When the beryllium mercury zinc sulfide Be3Hg2ZnS6 (P3m1) is calculated with DFT (LDA), the calculated minimum direct band gap is 0.194 eV.